Compound  Case  Functional  Remark  Bader atomic charge Q of the attacked tantalum centre [e]  net atomic charge of the leaving O from Bader analysis [e]
Ta2O5 in the amorphous state  reaction Ta-O + H2S → Ta-SH + H-O of one molecule with one Ta-O bond, before the molecule arrives, at one 1.84 Å bond selected for its low-energy transition state, attacked Ta coordinated to 6 O, leaving O to 2 Ta at 141° to that bond  r²SCAN+rVV10  a learned potential made the glass  2.98  -1.14